Calculated properties

r2SCAN predicts that CaTi(BO₃)₂ (space group No. 148) has an unsigned quadrupole coupling constant (QCC) of Ti of 4.09 MHz, a max. NQR freq. (Ti) of 0.877 MHz, a principal component of the electric field gradient at the boron site of 2.76 ×10²¹ V/m², an electric field gradient asymmetry η at the boron nucleus of 0.00, an unsigned quadrupole coupling constant (QCC) of B of 2.71 MHz and a max. NQR freq. (B) of 1.35 MHz. r2SCAN+rVV10 shifted to the HSE06 gap predicts that C₁₂H₈CuN₁₀ (space group No. 14) has a zero-frequency electronic refractive index of 1.72, an optical permittivity ε_opt of 2.96, an optical constant n at 589 nm of 1.75, an optical anisotropy Δn in the long-wavelength limit of 0.106, a birefringence (λ = 589 nm) of 0.113 and a Vd of 38. r2SCAN+rVV10 gives CsBCl₃ (space group No. 58) a ⟨V_Bader⟩(Cs) of 35.6 Å³, a ⟨V_Bader⟩(B) of 4.5 Å³ and a ⟨V_Bader⟩(Cl) of 30.5 Å³. r2SCAN+U gives SrV4O10 (space group P-1) an electron effective mass m* parallel to the reciprocal axis b* of 5.4 m_0 and an effective electron mass in the a direction of 15 m_0. r2SCAN predicts that La₅Si₂B₈ (space group No. 127) has a distance between nearest boron atoms of 1.81 Å, a distance between nearest silicon atoms of 2.32 Å, a shortest La–B bond length of 2.81 Å and a shortest La–Si bond length of 3.03 Å. r2SCAN predicts that LaY₂Pd (space group No. 123) has a L* of 80, a CIELAB red-green coordinate a* of 3, a b* (CIELAB color) of -1 and a CIELAB chroma C* of 3. r2SCAN+rVV10 gives HgGa₂TeS₃ (space group No. 1) an effective electron mass at 9° to the [1−10] direction of 0.16 m_0, an effective electron mass at 7° to the [11−1] direction of 0.19 m_0 and an effective electron mass at 17° to the [111] direction of 0.29 m_0. r2SCAN predicts that NiPd₆Sb (space group No. 12) has a Ni 3d orbital occupancy per atom of 8.6, a normalized first moment of the occupied Ni 3d projected density of states about EF of -2.29 eV, a Pd 4d orbital occupancy per atom of 9.4, a normalized first moment of the occupied Pd 4d projected density of states about EF of -2.79 eV, a Sb 5s orbital occupancy per atom of 1.5 and a normalized first moment of the occupied Sb 5s projected density of states about EF of -10.33 eV. r2SCAN predicts that FeNiP (space group No. 129) has a R(450 nm) of 49 %, a R(550 nm) of 51 %, a R(633 nm) of 58 % and a R(650 nm) of 58 %. r2SCAN+rVV10 predicts that Ba₂SrB₂S₆ (space group No. 12) has a modulus of rigidity (G) of 16.4 GPa, a modulus of elasticity of 43.7 GPa, a Poisson's coefficient ν of 0.33, a density ρ of 3.50 g/cm3, a bulk modulus under hydrostatic loading of 41.9 GPa and an A^U of 3.7. r2SCAN gives CaZn₂In₂ (space group No. 139) (remark: metallic, and in good metals electrons carry most of the heat) a Pugh's ductility index (B/G) of 1.99, a longitudinal speed of sound of 3.95 km s⁻¹, a transverse sound velocity of 2.17 km s⁻¹, a Debye velocity of 2.42 km s⁻¹, a θ_Debye of 256 K and a minimal lattice thermal conductivity (k_min) of 0.58 W/(m K). r2SCAN predicts that 193Ir Mössbauer spectroscopy of Ti₂Ir₉Zn (space group No. 123) has a mean isomer shift δ with respect to metallic iridium of 0.51 mm/s.